Within GGA-PBE, a thin (11-20)-oriented layer of Al2GaSb3 (approximately 9 Å thick, {110} in cubic notation) is found to have an electron affinity of 4.08 eV.